First-principles data

Q: What does GGA-PBEsol give for neutral antisite tin on the palladium sublattice in PdAu2Sn2 intermetallic (space group C2/c) (30-atom cell, from the pure elements)?
A: The formation energy is 1.12 eV.

Task: estimate the MS0 result for neutral interstitial hydrogen in tantalum molybdenum sulfide (TaMoS4) (space group R3m) (24-atom cell, from the pure elements) (remark: doubtful: it includes the strain energy of another functional's geometry).
Answer: formation energy -0.47 eV

Q: What does HSE give for neutral antisite molybdenum on the selenium sublattice (site 1 of 4) in tungsten titanium molybdenum selenide (WTiMo2Se8) (space group Imm2) (24-atom cell, from the pure elements) (remark: doubtful: it includes the strain energy of another functional's geometry)?
A: The formation energy is 3.74 eV.

Q: What does PET-OMAD-S (machine-learned potential) give for neutral antisite nitrogen on the carbon sublattice in Sc4CNSe2 (space group P2/m) (32-atom cell, from the pure elements)?
A: The formation energy is -2.26 eV.

Task: estimate the HSE result for a neutral Se vacancy in LaSnSe (space group I4/mmm) (30-atom cell, from the pure elements) (remark: doubtful: it includes the strain energy of another functional's geometry).
Answer: formation energy 3.17 eV

Task: estimate the WC result for neutral antisite gallium on the arsenic sublattice (next to 4 Ga) in Ga4Al4N5As3 (space group Cm) (32-atom cell, from the pure elements) (remark: doubtful: it includes the strain energy of another functional's geometry).
Answer: formation energy 0.67 eV

Q: What does r2SCAN+SOC give for neutral antisite strontium on the tin sublattice (5-fold site) in Sr2Au4AgSn3 intermetallic (space group P-4m2) (30-atom cell, from the pure elements) (remark: doubtful: it includes the strain energy of another functional's geometry)?
A: The formation energy is 0.39 eV.

Q: What does PET-OMAD-S (machine-learned potential) give for neutral antisite indium on the scandium sublattice in ScRhIn5 intermetallic (space group P4/mmm) (28-atom cell, from the pure elements)?
A: The formation energy is 2.42 eV.

Task: estimate the r²SCAN result for a neutral zinc monovacancy in Sc4Rh2CuZn intermetallic (space group R-3m) (32-atom cell, from the pure elements).
Answer: formation energy 0.96 eV

Q: What does LDA give for a neutral nickel monovacancy (next to 6 Al and 2 Ti) in TiCoNi4Al4 intermetallic (space group P1) (30-atom cell, from the pure elements) (remark: doubtful: it includes the strain energy of another functional's geometry)?
A: The formation energy is 1.56 eV.

Q: What does r²SCAN give for neutral antisite silver on the rhodium sublattice in Mg4Rh2Ag3 intermetallic (space group P-3m1) (36-atom cell, from the pure elements)?
A: The formation energy is 0.63 eV.

Q: What does r²SCAN give for a neutral germanium monovacancy in platinum palladium germanide (Pt4Pd5Ge4) (space group P-1) (26-atom cell, from the pure elements)?
A: The formation energy is 1.87 eV.